the FeH6Sr2 (111) surface (space group Fm-3m, No. 225) (17.2 Å slab) was studied in PBE (remark: doubtful), where its film thickness (nucleus to nucleus) equals 14.88 Å and its separation of the closest pair of atoms equals 1.617 Å.
Within PBEsol, the body-centered cubic K (001) surface (10.4 Å slab) is found to have a film thickness (nucleus to nucleus) of 8.006 Å.
the α-CaH2 (010) surface (8.9 Å slab) was studied in r2SCAN, where its film thickness (nucleus to nucleus) equals 7.893 Å and its separation of the closest pair of atoms equals 2.138 Å.
the HfO2 (100) surface (space group P42/nmc, No. 137) (7.1 Å slab) was studied in PBEsol, where its film thickness (nucleus to nucleus) equals 5.613 Å.
Within PBEsol, the (11-20) surface of SrAlGeH (space group P3m1) (8.5 Å film) is found to have a film thickness (nucleus to nucleus) of 8.718 Å and a separation of the closest pair of atoms of 1.667 Å.
Within r2SCAN, the CaH6OsSr (110) surface (space group F-43m, No. 216) (7.8 Å slab) is found to have a film thickness (nucleus to nucleus) of 7.493 Å and a separation of the closest pair of atoms of 1.713 Å.
The (11-20) surface of CaHCl (space group P63/mmc) (3.8 Å film) was studied in PBE, where its film thickness (nucleus to nucleus) equals 2.436 Å and its separation of the closest pair of atoms equals 2.124 Å.
the HInO2 (100) surface (space group Pmn21, No. 31) (10.0 Å slab) was studied in PBE, where its film thickness (nucleus to nucleus) equals 8.732 Å and its separation of the closest pair of atoms equals 1.020 Å.
Within PBE, the α-H2Mg (001) surface (6.0 Å slab) is found to have a film thickness (nucleus to nucleus) of 4.768 Å and a separation of the closest pair of atoms of 1.835 Å.
Within PBE, the MgS (10-10) surface (space group P63mc, No. 186) (3.5 Å slab) (remark: doubtful) is found to have a film thickness (nucleus to nucleus) of 4.923 Å.
Within r2SCAN, the HLi4P (001) surface (space group I41/a, No. 88) (15.1 Å slab) is found to have a film thickness (nucleus to nucleus) of 13.69 Å.
Within PBE, the cubic BH4Rb (001) surface (space group F-43m, No. 216) (10.4 Å slab) is found to have a film thickness (nucleus to nucleus) of 8.460 Å and a separation of the closest pair of atoms of 1.231 Å.